First-principles data

Crystal, System, Theory, Remark, Result
amorphous In-Zn oxide (In:Zn = 1:5), "O atom (bonded to 1 In and 3 Zn; 2.96 Å from the defect) at an O vacancy (charge 0; the missing O was bonded to 2 In and 2 Zn; nearest metals In at 1.7 Å, Zn at 1.9 Å, Zn at 2.1 Å, In at 2.9 Å and Zn at 3.2 Å)", HSE06 on r2SCAN geometries, such values missed their lab check; a learned potential made the glass; it may ionize in a larger cell, electric quadrupole coupling constant C_Q of the O-17 nucleus -3.49 MHz
amorphous InGaO_x (In/Ga = 1/1), "O atom (bonded to 2 In and 1 Ga; 2.38 Å from the defect) at interstitial H (charge -1; as H on metal; nearest metals Ga at 1.7 Å, In at 1.9 Å, Ga at 2.9 Å, Ga at 3.0 Å and In at 3.5 Å)", LAK on r2SCAN geometries, such values missed their lab check; a learned potential made the glass; usually not the lowest form at this charge, electric quadrupole coupling constant C_Q of the O-17 nucleus 2.82 MHz
amorphous InGaO_x (In/Ga = 1/5), "O atom (neighbours Ga at 1.88 Å (which has 5 O), Ga at 1.89 Å (5 O), Ga at 1.98 Å (4 O); 2.93 Å from the defect) at an O vacancy (charge 0; the missing O was bonded to 3 Ga; nearest metals Ga at 1.4 Å, Ga at 1.7 Å, Ga at 2.8 Å, Ga at 3.1 Å and Ga at 3.3 Å)", LAK on r2SCAN geometries, such values missed their lab check; a learned potential made the glass; includes a lasting rearrangement of the glass, electric quadrupole coupling constant C_Q of the O-17 nucleus 3.81 MHz; EFG asymmetry parameter η 0.39
a-In–Ga–Zn–O with cation ratio In:Ga:Zn = 3:2:1, "O atom (bonded to 2 In and 1 Ga; 3.71 Å from the defect) at an O vacancy holding one H (charge +1; as H on metal; the missing O was bonded to 2 In, 1 Ga and 1 Zn; nearest metals Ga at 1.8 Å, Zn at 2.1 Å, In at 2.2 Å, In at 2.5 Å and In at 3.4 Å)", HSE06 on r2SCAN geometries, such values missed their lab check; a learned potential made the glass, electric quadrupole coupling constant C_Q of the O-17 nucleus 4.70 MHz
amorphous In-Ga-Zn oxide (In:Ga:Zn = 10:1:1), "O atom (neighbours Zn at 2.12 Å (which has 5 O), In at 2.13 Å (6 O), In at 2.14 Å (6 O), In at 2.26 Å (4 O); 3.0 Å from the defect) at an O vacancy holding one H (charge -1; as H on metal; the missing O was bonded to 4 In; nearest metals In at 2.0 Å, In at 2.4 Å, Zn at 2.6 Å, In at 2.8 Å and In at 2.8 Å)", DFT (r2SCAN), "such values missed their lab check; a learned potential made the glass; it may ionize in a larger cell; metals trap two of the electrons, and in HSE06 such forms are almost never as stable as charge +1; includes a lasting rearrangement of the glass", electric quadrupole coupling constant C_Q of the O-17 nucleus 2.63 MHz; EFG asymmetry parameter η 0.75
amorphous InZnO_x (In/Zn = 1/3), "O atom (bonded to 2 In and 2 Zn at 1.95 to 2.18 Å), quenched sample no. 7, free of defects", r2SCAN with semicore states, such values missed their lab check; a learned potential made the glass, electric quadrupole coupling constant C_Q of the O-17 nucleus 3.69 MHz
a-In–Ga–Zn–O with cation ratio In:Ga:Zn = 2:3:1, "O atom (bonded to 1 In, 1 Ga and 1 Zn; 3.64 Å from the defect) at interstitial H (charge -1; as a hydroxyl; nearest metals Ga at 2.4 Å, Ga at 2.5 Å, In at 2.6 Å, Ga at 2.8 Å and In at 3.2 Å)", LAK on r2SCAN geometries, "such values missed their lab check; a learned potential made the glass; the structure isn't a minimum in HSE06; metals trap two of the electrons, and in HSE06 such forms are almost never as stable as charge +1", electric quadrupole coupling constant C_Q of the O-17 nucleus 5.06 MHz
amorphous In-Zn oxide (In:Zn = 2:1), "O atom (bonded to 2 In and 2 Zn at 1.89 to 2.28 Å), defect-free, quenched sample 3", LAK on r2SCAN geometries, such values missed their lab check; a learned potential made the glass, electric quadrupole coupling constant C_Q of the O-17 nucleus -3.10 MHz
amorphous InGaO_x (In/Ga = 2/1), "O atom (bonded to 3 In and 1 Ga; 2.57 Å from the defect) at an O vacancy holding one H (charge +1; as H on metal; the missing O was bonded to 2 In and 2 Ga; nearest metals Ga at 2.0 Å, In at 2.0 Å, In at 2.2 Å, Ga at 2.5 Å and Ga at 3.7 Å)", HSE06 on r2SCAN geometries, such values missed their lab check; a learned potential made the glass, electric quadrupole coupling constant C_Q of the O-17 nucleus -1.97 MHz
amorphous Ga-Zn oxide (Ga:Zn = 2:1), "O atom (bonded to 3 Ga; 2.85 Å from the defect) at interstitial H (charge +1; as a hydroxyl; nearest metals Zn at 2.4 Å, Ga at 2.5 Å, Ga at 2.8 Å, Ga at 2.8 Å and Ga at 2.9 Å)", HSE06 on r2SCAN geometries, such values missed their lab check; a learned potential made the glass; includes a lasting rearrangement of the glass, electric quadrupole coupling constant C_Q of the O-17 nucleus 5.74 MHz
a-In–Ga–Zn–O with cation ratio In:Ga:Zn = 1:1:2, "O atom (bonded to 2 In and 2 Ga; 3.94 Å from the defect) at an O vacancy with one H 2.1 Å away (charge -1; as H on metal; the missing O was bonded to 2 Ga and 1 Zn; the metals nearest to the vacant site are Ga at 1.4 Å, Ga at 1.4 Å, Zn at 2.1 Å, In at 3.1 Å and Zn at 3.1 Å)", HSE06 on r2SCAN geometries, "such values missed their lab check; a learned potential made the glass; metals trap two of the electrons, and in HSE06 such forms are almost never as stable as charge +1", electric quadrupole coupling constant C_Q of the O-17 nucleus 4.21 MHz
a-In–Ga–Zn–O with cation ratio In:Ga:Zn = 1:4:1, "O atom (bonded to 1 In and 2 Ga; 3.58 Å from the defect) at an O vacancy holding two H (charge +2; as one H on metal and a hydroxyl; the missing O was bonded to 1 In, 1 Ga and 2 Zn; nearest metals Zn at 1.9 Å, Zn at 2.0 Å, Ga at 2.2 Å, In at 2.4 Å and Ga at 3.5 Å)", DFT (r2SCAN), such values missed their lab check; a learned potential made the glass; the structure isn't a minimum in HSE06, electric quadrupole coupling constant C_Q of the O-17 nucleus 5.18 MHz; EFG asymmetry parameter η 0.15